Simulation summary

When Au2BiY2 (space group P4/mbm) is calculated with r2SCAN+rVV10, the spectral width of the indefinite-permittivity range is 0.00 eV and the average interband ε₂ between 800 and 2500 nm is 36.

When full-Heusler Fe2SiTi is calculated with DFT (r2SCAN), the electron occupation of the 3d subshell per iron atom is 7.1, the mean energy of the filled iron 3d states measured from the valence band edge is -1.82 eV, the electron occupation of the 3d subshell per titanium atom is 3.0, the mean energy of the filled titanium 3d states measured from the valence band edge is -2.60 eV, the electron occupation of the 3p subshell per silicon atom is 3.1 and the mean energy of the filled silicon 3p states measured from the valence band edge is -4.41 eV.

We ran r2SCAN+rVV10 on Sc2Se4Sr (space group P2/m) and found that its mean Bader atomic volume of strontium is 19.4 Å3, its mean Bader atomic volume of scandium is 10.7 Å3 and its mean Bader atomic volume of selenium is 36.4 Å3.

We ran r2SCAN+U on F6FeMg2 (space group P4_2/mnm) and found that its local magnetic moment on Fe is 3.48 μB.

When Ca2HfO4 (space group Pbca) is calculated with DFT (r2SCAN), the average Bader charge of Ca is 1.57 e, the average Bader charge of Hf is 2.66 e and the average Bader charge of O is -1.45 e.

We ran DFT (r2SCAN) on Au4Pd3Y2 (space group C2/m) and found that its electric field gradient Vzz at Y is 2.07 ×10²¹ V/m² and its electric field gradient asymmetry η at the yttrium nucleus is 0.45.

We ran DFT (r2SCAN) on the 99Ru nuclear gamma resonance (NGR) spectrum of Al4FeRu5 (space group P4/mmm) and found that its mean IS (vs. metallic Ru) is -0.33 mm/s.

We ran DFT (r2SCAN) on Nb3Se6Sn (space group P6_322) and found that its reflectivity (450 nm) is 42 %, its reflectivity (550 nm) is 37 %, its reflectivity (633 nm) is 38 % and its reflectivity (650 nm) is 39 %.